Computed values

vacuum-separated ZrO₂ (101) slab containing 5 cation planes and constructed from the tetragonal structure (space group P42/nmc), indexed on a 3.6 × 3.6 × 5.2 Å cell, with 4 × (O replaced by NH) on each face per 45 Å² cell by PBEsol on r²SCAN+rVV10 geometries (remark: not checked against measurements) -> surface energy per unit area (mean of both faces, relative to the crystal and free NH3 and H2O at 0 K) 2.68 J/m^2, E − E_ref (ref.: bulk monoclinic P21/c with isolated NH₃ and H₂O at 0 K) 838.1 meV per cation, energy of the parent bulk crystal relative to the bulk monoclinic (P21/c) phase 78.7 meV per cation, energy per O-to-NH exchange on the clean film by reaction with NH₃ and loss of H₂O (products minus reactants) 1.054 eV
slab model of the monoclinic HfO₂ (110) surface (P21/c, free-standing, 8 cation layers), with 1 × (3 O replaced by 2 N) on each face per 38 Å² cell by r²SCAN on r²SCAN+rVV10 geometries (remark: not checked against measurements) -> surface energy per unit area (mean of both faces, relative to the crystal and free NH3 and H2O at 0 K) 3.80 J/m^2, E − E_ref (ref.: bulk monoclinic P21/c with isolated NH₃ and H₂O at 0 K) 1123.5 meV per cation, total energy change from the clean film per replacement of 3 O by 2 N, with NH₃ uptake and H₂O release (exothermic if negative) 5.058 eV, abs. face-to-face vacuum-level offset 0.00 eV
freestanding (111)-oriented Hf₀.₅Zr₀.₅O₂ thin film 5 cation layers thick, cut from the ferroelectric orthorhombic Pca2_1 phase, polar axis c, Hf and Zr in alternate planes, at -1.5% biaxial strain, with 1 × (OH⁻ added on the positive face and H⁺ added on the negative face) per 44 Å² cell by r²SCAN on r²SCAN+rVV10 geometries (remark: not checked against measurements) -> surface energy per unit area (mean of both faces, relative to the equally strained crystal and free H2O at 0 K) 0.92 J/m^2, energy relative to the bulk monoclinic (P21/c) phase without strain and free H2O at 0 K 331.6 meV per cation, excess energy of the equally strained parent bulk over the zero-strain bulk monoclinic polymorph (P21/c) 79.9 meV per cation, reaction energy relative to the bare film per pair of charges added to the surfaces, with uptake of H₂O (negative if favorable) -2.405 eV